Calculated properties

When Mg13Ir3 in R-3c is calculated with r²SCAN, the average interband ε<sub>2</sub> from 800 to 2500 nm is 37.4, the volume-normalized absorption cross-section of a small spherical particle in water, averaged over λ = 700–1350 nm is 6.8 μm² per μm³ and the volume-normalized absorption cross-section of a small spherical particle in water, averaged over λ = 400–700 nm is 18.7 μm² per μm³. When Mn<sub>5</sub>GeB<sub>2</sub> in I4/mcm, tetragonal is calculated with r²SCAN, the average interband ε<sub>2</sub> from 800 to 2500 nm is 32.5, the volume-normalized absorption cross-section of a small spherical particle in water, averaged over λ = 700–1350 nm is 4.8 μm² per μm³ and the volume-normalized absorption cross-section of a small spherical particle in water, averaged over λ = 400–700 nm is 14.7 μm² per μm³. When PtSi<sub>2</sub> in Pnnm, orthorhombic is calculated with r²SCAN, the average interband ε<sub>2</sub> from 800 to 2500 nm is 16.1, the volume-normalized absorption cross-section of a small spherical particle in water, averaged over λ = 700–1350 nm is 8.2 μm² per μm³ and the volume-normalized absorption cross-section of a small spherical particle in water, averaged over λ = 400–700 nm is 5.9 μm² per μm³. We ran r²SCAN on Zr21S8 in I4/m and found that its average interband ε<sub>2</sub> from 800 to 2500 nm is 41.4, its volume-normalized absorption cross-section of a small spherical particle in water, averaged over λ = 700–1350 nm is 5.1 μm² per μm³ and its volume-normalized absorption cross-section of a small spherical particle in water, averaged over λ = 400–700 nm is 15.7 μm² per μm³.